According to PET-OMat-S (machine-learned potential), a two-dimensional (2D) nanosheet of ordered Ta0.25Nb0.75S2 (remark: doubtful: the cell and its end members may not have kept one structure) has a mixing enthalpy ΔH_mix with respect to TaS2 and NbS2 in the same 2D structure of -3.612 meV per atom.